Computed values

[r²SCAN+rVV10] (101)-oriented alpha-cristobalite SiO2 with 4.9 Q3 Si-OH surface sites per nm², band of the O-H stretch of OH bonded to Hf and Si (one mode per cell) at the reacting site after the step O-H* + HfCp(NMe2)3 → O-Hf(NMe2)3* + CpH, simulation cell of 1.6 nm² (remark: not checked against measurements; the product may have lower forms): per-cell infrared absorption intensity for light polarized normal to the surface = 7.8 km/mol
[PBE0-D3(BJ)//ωB97X-D3(BJ)] the gas-phase dissociative ionization e⁻ + SiF3(iPr-amd) → SiF3⁺ + iPr-amd + 2 e⁻, iPr-amd: N,N'-diisopropylacetamidinato (remark: not checked against measurements): Eth (thermochemical, 0 K) = 13.87 eV
[DFT-PBEsol] undoped tetragonal Hf0.75Zr0.25O2 (P42/nmc) with charge-uncompensated vacancies on 6.25% of O sites, stress-free, Hf24Zr8O60 SQS supercell, one configuration (remark: the same calculation in r2SCAN+rVV10 missed its lab check; the tetragonal cell has distorted in this method): E − E_Pca2_1 = 46.3 meV per formula unit
[DFT-r2SCAN] wurtzite GaN with Mg on 8.33% of the cation sites and Si on 8.33% of the cation sites, (0001) film at +2% biaxial strain, one quasi-random Ga40Mg4Si4N48 cell, lowest unconstrained path found for polarization reversal in 48 formula units (remark: not checked against measurements): polarisation switching barrier = 92.8 meV per formula unit
[RPBE] normal Zn-O bond near the interface of a-HfO2 on a-InGaZn4O7, 1.9 Å into the amorphous InGaZn4O7 from interface 2, total charge 0, reaction: Zn-O + H2O → Zn-OH + H-O (remark: one path at one site in one model; the top is that of the reactants' approach, before the bond breaks; not checked against measurements): Ea (forward) = 0.88 eV, reverse energy barrier = 0.32 eV
[transition-state theory on r²SCAN+rVV10] a single Ag adatom on Cu(100) under 3% of biaxial tension (remark: not checked against measurements; the prefactor is assumed, and may be tenfold off): kex per path, adatom ↔ surface atom (T = 25 °C) = 0.033 s⁻¹, kex per path, adatom ↔ surface atom (T = 100 °C) = 20 s⁻¹, kex per path, adatom ↔ surface atom (T = 250 °C) = 31000 s⁻¹, kex per path, adatom ↔ surface atom (T = 400 °C) = 1.8e+06 s⁻¹
[detailed balance with unit sticking on rev-vdW-DF2] adsorbed CH3C(CH3)C(CH3)CH3 on Al/Ru-terminated RuAl(110) (remark: this method missed its lab check on binding energies): desorption rate constant at 200 °C, log10(k/s⁻¹) = 6.5, desorption rate constant at 300 °C, log10(k/s⁻¹) = 8.7, desorption rate constant at 400 °C, log10(k/s⁻¹) = 10.2
[r²SCAN on HSE06 geometries] boron nitride (space group No. 216), nearest-neighbor Mg_B–Mg_B pair, charge 0, spin 1, about C2v symmetry, nucleus: N with 2 B at 1.46 to 1.47 Å and 2 Mg at 1.86 Å, with the most spin (remark: probably depends on the cell's size; the sign means little, as η is near 1): ¹⁴N nuclear quadrupole coupling constant = -2.78 MHz
[rev-vdW-DF2 with spin-orbit coupling] a bilayer of boron phosphide on MoSSe (Se-Mo-S from the bottom) in AbA Cb stacking, sites lettered from the bottom, anions in capitals, strained to a common lattice (remark: not checked against measurements): K-point valence band edge referenced to the upper vacuum level = -5.378 eV, proportion of the valence-band-edge state localised in layer 1 from the bottom = 18 %, proportion of the valence-band-edge state localised in layer 2 from the bottom = 82 %, EC(K) − E_vac,top = -4.422 eV, CBM weight on layer 1 from the bottom = 8 %, CBM weight on layer 2 from the bottom = 92 %
[LC-ωPBE-D3(BJ)/SMD//B3LYP-D4 with no outer waters and a literature proton hydration energy] the aqueous half-reaction [Cu(NO3)3(H2O)2]⁻ + e⁻ ⇌ [Cu(NO3)3]²⁻ + 2 H2O, ligand, in any protonation state: nitrate (remark: the same calculation in ωB97M-V/SMD missed its lab check; the method's mean absolute error on like measurements is 0.44 V): standard reduction potential E° versus the standard hydrogen electrode = 0.58 V
[HSE06 on r²SCAN geometries] amorphous GaZnO_x (Ga/Zn = 1/2), O atom (bonded to 2 Ga and 1 Zn; 3.54 Å from the defect) at interstitial H (charge -1; as a hydroxyl; nearest metals Zn at 2.5 Å, Zn at 2.6 Å, Ga at 2.7 Å, Zn at 2.7 Å and Ga at 2.7 Å) (remark: such values missed their lab check; a learned potential made the glass; metals trap two of the electrons, and in HSE06 such forms are almost never as stable as charge +1; includes a lasting rearrangement of the glass): nuclear quadrupole coupling constant C_Q of ¹⁷O = 5.01 MHz
[PBE0-D3(BJ)/SMD//B3LYP-D4 with no outer waters] aqueous conversion of [Zn(NH2OH)3(H2O)3]²⁺ (octahedral, singlet, ligand bound by 1 O on N and 2 amine N, protonated at O on N ×2 and amine N) to [Zn(NH2OH)3(H2O)2]²⁺ (trigonal bipyramidal, singlet, ligand bound by 3 amine N, protonated at O on N ×3), balanced by liquid water; ligand, in any protonation state: hydroxylamine (remark: not checked against measurements): ΔG° at 25 °C = 4.5 kJ mol⁻¹
[RPBE-D3//r²SCAN+rVV10] O3 on the P-dimer-terminated InP(100)-(2×2) surface with one H on each dimer, adsorbed without dissociation, 0.72/nm² (remark: not checked against measurements; at best metastable, as a reacted form is lower in r2SCAN+rVV10; a bond of the surface opens): adsorption energy, defined as E(adsorbate/surface) − E(surface) − E(free adsorbate) = -2.22 eV
[B2GP-PLYP-D3(BJ)//ωB97X-D3(BJ)] gas-phase DEA channel Mo(CO)5(py) + e⁻ → Mo(CO)5⁻ + py, py: pyridine (remark: not checked against measurements): Eth (thermochemical, 0 K) = -0.36 eV
[DFT-r2SCAN] amorphous In-Ga-Zn-O (In:Ga:Zn = 5:1:3), O atom (bonded to 4 In; 2.91 Å from the defect) at interstitial H (charge +1; as a hydroxyl; nearest metals Ga at 2.5 Å, In at 2.6 Å, In at 2.6 Å, In at 2.9 Å and In at 3.1 Å) (remark: not checked against measurements; a learned potential made the glass; without the cell's charged background, about 0.2 eV higher per unit of positive charge; with the core hole its sign may differ): O 1s XPS binding energy shift (initial-state approximation) referenced to the mean of all O sites in the defect-free film = 0.25 eV, initial-state contribution to the O 1s binding energy shift, referenced to the same atom with no defect present = 0.05 eV
[DFT-r2SCAN] alpha-alumina (space group No. 167), nearest-neighbor C_Al–Zn_Al pair, charge +1, C1 symmetry, local vibrational mode: the 2nd highest of 3 (remark: its lab check passed, but had no case like this): harmonic vibrational wavenumber = 1371 cm⁻¹, harmonic LVM frequency (defect carbon as ¹³C instead of ¹²C) = 1330 cm⁻¹
[r²SCAN+rVV10] a free-standing (111) film of 5 cation layers cut from cubic (Fm-3m) ZrO2, with 2 H2O taken up on each face per 45 Å² cell (remark: not checked against measurements; the film left that phase as it relaxed, and what it became depends on the search): effective coordination number in cation layer 1 from the surface, averaged over both faces = 5.9, effective coordination number in cation layer 2 from the surface, averaged over both faces = 6.2, effective coordination number in cation layer 3 from the surface, averaged over both faces = 6.3
[r²SCAN on HSE06 geometries] monoclinic HfO2 (space group P21/c), Lu on Hf's site next to Ti on Hf's site, charge 0, spin 1/2, about C1 symmetry, nucleus: O with 3 Hf at 2.04 to 2.15 Å, 2.74 Å from the atom with the most spin: nuclear quadrupole coupling constant of ¹⁷O = 0.90 MHz, site spin magnetisation (Voronoi-cell integration) = 0.051 electrons
[optB88-vdW//rev-vdW-DF2] elementary step CH2NCCH* → CHCN* + CH2* over Al/Cu-terminated CuAl2(101) (θ phase) (remark: the same calculation in rev-vdW-DF2 missed its lab check): activation energy (Ea) relative to the adsorbed reactant state = 1.08 eV, apparent activation energy relative to the gas-phase reactant = -1.55 eV
[DFT-r2SCAN] Ta (space group Im-3m), in compression along [100], other stresses relaxed: d_min(Ta-Ta) at the first peak of stress, over neighbour pairs of the unstrained structure = 2.86 Å, longest Ta-Ta distance among the unstrained crystal's neighbours, at the first peak of stress = 3.38 Å
[optB86b-vdW on r²SCAN geometries] zirconium carbide (space group No. 225), vacancy-assisted Mn migration, replacing carbon, with a carbon-site vacancy as its partner: μ(Mn) at the transition state = 1.81 Bohr magnetons
[r²SCAN + one-dimensional multiphonon theory with HSE06 coupling] IGZO (space group No. 10), nearest-neighbor Hf_In–V_Ga pair, ordered cation sublattice, on the In site of 6 O neighbours (2.19 Å mean bond length), net spin 0 μB at +2, 1 μB at +1, in metastable states at +2 and +1 (remark: the same atoms are lower as another defect; the spin is unsure; may be a broken-symmetry spin state; other routes probably dominate; depends on where the coupling is taken; such values missed their lab check badly, and real capture can be far faster): electron capture cross section by direct multiphonon emission at room temperature for the defect in charge state +2 = 7.1e-22 cm²
[HSE06 ΔSCF on r²SCAN+rVV10 geometries] clean β-Si3N4(0001) slab, C atom (bonded to 3 C) of intact adsorbed Ru(EtCp)2, θ = 0.67 nm⁻² (remark: not checked against measurements; the surface is metastable, as it has a lower form; partly dissociated, with a bond stretched by over 18%; less sure, as electrons probably drifted into a level that the hole pulls down): core-level C 1s binding-energy shift (relative to C bonded to 3 C and Ru in gaseous Ru(EtCp)2) = 0.32 eV
[optB88-vdW//rev-vdW-DF2] CH3OH adsorbed on Ru(0001) precovered with 1.3 cod per nm², 1.59 nm² cell, cod: 1,5-cyclooctadiene (remark: the same calculation in rev-vdW-DF2 missed its lab check on clean surfaces): energy of adsorption (negative = exothermic) = -0.66 eV
[PBEsol on HSE06 geometries] zinc-blende SiGe, Ir_Si defect, an ordered alloy, charge 0, spin 1/2, about C3v symmetry, nucleus: Si with 4 Ge at 2.40 Å, 7.93 Å from the atom with the most spin, mean of 3 alike: site spin magnetisation (Voronoi-cell integration) = 0.010 electrons
[PBEsol ΔSCF on r²SCAN+rVV10 geometries] Si(100)-(2×1), with one OH and one H on each dimer, and every OH on the same side of the row, C atom (bonded to 3 H and N; one of 4 alike) of intact adsorbed Hf(NEtMe)4, coverage 0.42 per nm² (remark: not checked against measurements; the surface is metastable, as it has a lower form; at best metastable, as a reacted form is lower): core-level C 1s binding-energy shift relative to C bonded to 3 H and N in gaseous Hf(NEtMe)4, a mean over 4 such atoms = -1.04 eV
[RPBE//rev-vdW-DF2] CH3C(CH)OH_ads → CH3C(CH)O_ads + H_ads on aluminum-terminated NiAl(100): activation energy (Ea) relative to the adsorbed reactant state = 0.31 eV
[LAK on r²SCAN geometries] amorphous In-Ga-Zn-O (In:Ga:Zn = 3:1:1), H atom (neighbours In at 1.94 Å (which has 5 O), In at 1.99 Å (5 O); nearest O at 2.71 and 2.74 Å) at an O vacancy holding two H (charge 0; as two H on metals; the missing O was bonded to 4 In; nearest metals In at 2.1 Å, In at 2.2 Å, In at 2.4 Å, In at 2.6 Å and In at 3.8 Å) (remark: such values missed their lab check, which had only other elements; a learned potential made the glass; the structure isn't a minimum in HSE06): C_Q(²H) = 0.052 MHz, EFG asymmetry parameter η = 0.19
[r²SCAN with semicore states] amorphous In-Ga-Zn-O (In:Ga:Zn = 4:1:1), O atom (bonded to 3 In and 1 Ga at 1.87 to 2.45 Å), undefected host, quenched structure no. 7 (remark: such values missed their lab check; a learned potential made the glass): nuclear quadrupole coupling constant C_Q of ¹⁷O = 3.22 MHz
[r²SCAN+rVV10] bare Pd(111), reaction H2O → OH* + H* (dissociative adsorption), 1.05 nm² cell (remark: not checked against measurements; r2SCAN+rVV10's magnetism here may be an artefact): adsorption energy prior to reaction, negative for binding = -0.53 eV, overall reaction energy, from the separated reactants to the product = -0.15 eV, ΔE_rxn from the separated reactants to the product, at the most favourable site found = -0.29 eV
[LAK on r²SCAN geometries] amorphous In-Ga oxide (In:Ga = 2:1), Ga atom (bonded to 4 O; 2.54 Å from the defect) at interstitial H (charge -1; as H on metal; nearest metals In at 1.8 Å, In at 2.3 Å, Ga at 2.5 Å, In at 3.2 Å and Ga at 3.5 Å) (remark: such values missed their lab check; a learned potential made the glass; usually not the lowest form at this charge): ⁷¹Ga C_Q = 18.8 MHz
[PBEsol on HSE06 geometries] monoclinic gallium oxide, nearest-neighbor Ca_Ga–Cl_O pair, charge +1, spin 1/2, on the O site with 3 Ga at a mean 1.91 Å and the Ga site with 6 O at a mean 2.00 Å, about C1 symmetry, nucleus: Ca with 5 O at 2.11 to 2.36 Å and 1 Cl at 2.55 Å, part of the defect, 2.36 Å from the atom with the most spin (remark: the isotropic part lacks core polarization): isotropic hyperfine coupling constant a_iso of ⁴³Ca = 1.92 MHz, anisotropic ⁴³Ca hyperfine constant b (A∥ = a + 2b) = -0.13 MHz